At the r²SCAN on r²SCAN+rVV10 geometries level, a surface O atom (bonded to H and Si, and to Hf of the adsorbate; 0.2 Å above the adsorbate-free surface's top heavy atom) beside reacted HfF4 (split into F2Hf (on O) and 2 × F (on Si)) on dehydrated a-SiO₂ (strained, exposed Si sites, 1.4 free OH nm⁻²) (adsorbed at a surface density of 0.69 × 10¹⁴ per cm²) (remark: one small patch, and a learned potential made the glass; the surface is metastable, as it has a lower form; other products may be lower) shows a Q_Bader of O (ground state) of -1.45 e and a Bader charge on core-ionised O, counting the hole's positive charge of -0.86 e.